Computed values

| compound | space group | functional | result |
|---|---|---|---|
| Sr2ZnP2 | Cmc21 | r2SCAN+rVV10 | calculated direct band gap deformation potential ∂Eg,dir/∂ln V -2.44 eV; bulk modulus (K) 51.4 GPa |
| Sr3WO6 | R-3 | r2SCAN meta-GGA | EFG tensor eigenvalue Vzz for Sr -3.18 ×10²¹ V/m²; Sr-site field-gradient asymmetry parameter 0.64; Sr quadrupolar coupling magnitude 23.5 MHz; highest Sr NQR frequency 3.78 MHz |
| Sc2NbCo2 | Immm | r2SCAN meta-GGA | B0 114 GPa |
| FeCrV4O12 | C2 | r2SCAN+U | pressure derivative of the band gap -11.0 meV/GPa; calculated change in band gap per unit volumetric strain 0.74 eV; calculated direct band gap deformation potential ∂Eg,dir/∂ln V -0.06 eV; log-log slope of magnetic moment versus volume 0.14; bulk modulus (K) 67.8 GPa |
| GdMn2Ge2 | I4/mmm | r2SCAN meta-GGA | imaginary dielectric function ε2 (interband only) at 0.5 eV 28; imaginary dielectric function ε2 (interband only) at 0.75 eV 24; imaginary dielectric function ε2 (interband only) at 1 eV 19; imaginary dielectric function ε2 (interband only) at 1.25 eV 17; imaginary dielectric function ε2 (interband only) at 1.5 eV 16; imaginary dielectric function ε2 (interband only) at 2 eV 16 |
| Ba2Zn2Ga3 | C2/m | r2SCAN meta-GGA | unscreened Drude plasma energy 3.35 eV; smallest eigenvalue of the unscreened plasma frequency tensor 1.70 eV; first (lowest) plasmon energy 10.30 eV; opaque-surface solar absorptance α_sol 46 %; fraction of daylight transmitted by a 10-nm-thick film 30 %; spectral width of the indefinite-permittivity range 0.00 eV |
| Mn5Fe | C2/m | r2SCAN meta-GGA | volume per atom 13.4 Å³/atom |
| VNiGa2 | P4/mmm | r2SCAN meta-GGA | average Bader volume of V 12.0 Å³; average Bader volume of Ni 11.9 Å³; average Bader volume of Ga 14.1 Å³ |
| Tl2CuVCl6 | P-3m1 | r2SCAN+U+rVV10 | volume per atom 23.6 Å³/atom |
| NbCuGa2 | P4/mmm | r2SCAN meta-GGA | EFG tensor eigenvalue Vzz for Nb 2.04 ×10²¹ V/m²; Nb-site field-gradient asymmetry parameter 0.00; Nb quadrupolar coupling magnitude 15.7 MHz; highest Nb NQR frequency 2.62 MHz; EFG tensor eigenvalue Vzz for Cu 4.07 ×10²¹ V/m²; Cu-site field-gradient asymmetry parameter 0.00 |
| Ba3MgRuIrO9 | P-3m1 | r2SCAN meta-GGA | electron eff. mass (ab plane) 2.8 mₑ |
| Al4GeO8 | C2/m | r2SCAN meta-GGA | energy offset between the first and second valence bands 0.34 eV |